Calculated properties

Compound	Space group	Method	Result
Ac3Si2O7Cl3	P2_1, no. 4	DFT-r2SCAN	nearest neighbours (Si–O) 1.60 Å; nearest neighbours (Ac–O) 2.42 Å; nearest neighbours (Ac–Cl) 3.01 Å
BaPd6Si4	P-6m2, no. 187	DFT-r2SCAN	nearest neighbours (Pd–Si) 2.45 Å; nearest neighbours (Ba–Pd) 3.23 Å
skutterudite Co2Ge3Te3	R-3	DFT-r2SCAN	nearest neighbours (Co–Ge) 2.33 Å; nearest neighbours (Co–Te) 2.51 Å
K2Al2As2O7	P-3m1, no. 164	DFT-r2SCAN	nearest neighbours (Al–O) 1.69 Å; nearest neighbours (As–O) 1.78 Å; nearest neighbours (K–O) 2.89 Å